Computed values

SnWO5 (I4mm), on the lattice of TiWO5; GGA-PBE; ⟨dNN⟩: 1.829 Å; average distance from the Sn site to its 5 nearest neighbors: 1.939 Å
ZrSi5N8 (Pm); GGA-PBEsol (remark: doubtful: it includes the strain energy of another functional's geometry); heat of formation: -1.16 eV per atom
Pb2SSe, two-dimensional structure, on the lattice of Sn2SSe; HSE06@PBE (remark: doubtful: the k-points may have missed a band edge, or a crossing of bands); theoretical minimum direct band gap: 1.232 eV
W2Mo2S3Se5 (Cm, monoclinic); r2SCAN+D3(BJ); cell volume per atom: 19.5 Å3/atom
Ga2PAs (P3m1, trigonal); GFN1-xTB (tight binding) (remark: without LO-TO splitting); maximum zone-center phonon frequency (no LO-TO splitting): 301 cm^-1
titanium ruthenium oxide TiRu3O8 (P2/m, monoclinic), -1% biaxial strain in the (001) plane; GGA-PBEsol; d_max from O to its first coordination shell: 1.982 Å; strain perpendicular to the (001) plane: 1.513 %
CoNiF4 (Cmmm); mBJ; electron effective mass m*: 2.95 m_e
Cd3Hg3S5Se (P3m1, trigonal); r²SCAN; heat of formation: -0.50 eV per atom
Pd2Ni2SiGe3 (Pm, monoclinic), +2% biaxial strain in the (001) plane; SevenNet-l3i5 (machine-learned potential); cell volume per atom: 14.9 Å3/atom
InScSTe2, sheet, +2% biaxial strain in its plane; HSE (remark: doubtful); valence band maximum below the vacuum level: 5.57 eV
titanium niobium molybdenum carbide Ti2Nb2MoC5 (R-3m, rhombohedral); GGA-PBE; cell volume per atom: 10.7 Å3/atom
LaCuSbO (P4/nmm, tetragonal); r²SCAN; DOS near EF (about ±0.2 eV): 0.302 states/eV per atom
manganese aluminum fluoride MnAlF5 (Cmcm, orthorhombic), spins alternating (001) planes; optB86b-vdW+U; maximum spin magnetic moment on a single atom: 4.705 μ_B [expt.: MnAlF5 (phase not stated): ordered moment 4.05 μB (for Mn, 1.2 K)]
Mg6S2Se3Te (P3m1, trigonal); r²SCAN (remark: doubtful: it includes the strain energy of another functional's geometry); heat of formation: -1.44 eV per atom
Sb2S3 (C2/m), -3% biaxial strain in the (001) plane; PBE+D3(BJ); a-axis lattice constant: 13.62 Å; b-axis lattice constant: 3.685 Å; lattice parameter c: 9.381 Å; crystallographic density Dx: 4.816 g cm⁻³; ⟨dNN⟩: 2.504 Å; shortest Sb–X distance (X in the first shell): 2.478 Å [expt.: unstrained Sb2S3 (stibnite, Pnma): density 4.63 g/cm³ (specific gravity of mineral)]
ZrSi3O8 (Fmm2, orthorhombic), +3% biaxial strain in the (100) plane; r²SCAN; cell volume per atom: 21.1 Å3/atom
PtAl2 intermetallic (Fm-3m, cubic), on the lattice of PtIn2; GGA-PBE (remark: doubtful); Poisson's ratio from the Hill-averaged bulk and shear moduli: 0.146
Hg2Ga2Se3Te (P3m1, trigonal), on the lattice of In2Ga2Se3Te; PBE+D3(BJ); ⟨dNN⟩: 2.640 Å; average distance from the Hg site to its 4 nearest neighbors: 2.825 Å
tin copper oxide SnCuO2 (P4mm, tetragonal); PBE+D3(BJ); DOS near EF (about ±0.2 eV): 0.432 states/eV per atom; mean Fermi speed: 3.308 10⁵ m/s; isotropic shear modulus μ (Hill approximation): 15.81 GPa; polycrystalline Young's modulus (Hill): 41.68 GPa; elastic constant C11: 140.4 GPa; elastic constant C12: 86.93 GPa
lead tungsten oxide Pb2WO5 (Pnma, orthorhombic); revTPSS (remark: doubtful); hole conductivity effective mass (directional harmonic mean): 2.382 m_e
rock-salt HfN (Fm-3m, cubic); RPBE (remark: doubtful: it includes the strain energy of another functional's geometry); heat of formation: -1.74 eV per atom [expt.: formation enthalpy -88.24 kcal/mol, or -1.913 eV/atom (cubic)]
perovskite YCrO3, -1.5% biaxial strain in the (001) plane; GGA-PBE (remark: not the ground state); magnetic moment: 0.60 μB/atom
In2Al2As3P (Pmm2); HSEsol (remark: doubtful: it includes the strain energy of another functional's geometry); energy relative to the Fmm2 ordering: 0.350 meV atom⁻¹
Ga2PSb (P3m1, trigonal); GGA-PBEsol; theoretical Eg: 0.00 eV